{"formula": "bare Cu(100) versus amorphous SiO2 with 4.1 OH per nm²", "case": "initial uptake of tetrakis(ethylmethylamido)hafnium with no inhibitor, precursor at 10 Pa", "xc": "transition-state theory on rev-vdW-DF2//r2SCAN+rVV10 (no better than guessing on published processes)", "remark": "this method missed its lab check on sticking probabilities; first steps on ideal surfaces, not a film's selectivity; one patch of a glass that a learned potential made; the slab has a lower form; this approach missed its lab check on selectivity; uptake on SiO2 may be too high", "log10 of the uptake selectivity for Cu(100) over SiO2 (ratio of rates) at 150 °C": -0.9}